First-principles data

At the harmonic transition-state theory on optB88-vdW//rev-vdW-DF2 level, the reaction Ta((CH3)3CNH)N* → Ta((CH3)3CN)N* + H* on N-terminated ε-TaN(10-11) (remark: the same calculation in rev-vdW-DF2 missed its lab check on barriers; the barrier may be too low, as DFT didn't follow the whole path) shows a log10 of the forward rate coefficient in s⁻¹ at 200 °C of 5.1, a log10 of the forward rate coefficient in s⁻¹ at 300 °C of 6.7, a log10 of the forward rate coefficient in s⁻¹ at 400 °C of 7.8 and a log10 kb (s⁻¹ per site, unit coverages) at 300 °C of -1.7.
At the harmonic transition-state theory on optB88-vdW//rev-vdW-DF2 level, BF* + H* → HF* + B* on Ir(211) (remark: the same calculation in rev-vdW-DF2 missed its lab check on barriers) shows a log₁₀(k1/s⁻¹), forward step, per site with θ = 1 for each adsorbed reactant, T = 200 °C of -8.3, a log₁₀(k1/s⁻¹), forward step, per site with θ = 1 for each adsorbed reactant, T = 300 °C of -4.5, a log₁₀(k1/s⁻¹), forward step, per site with θ = 1 for each adsorbed reactant, T = 400 °C of -1.8 and a log10 kb (s⁻¹ per site, unit coverages) at 300 °C of 10.8.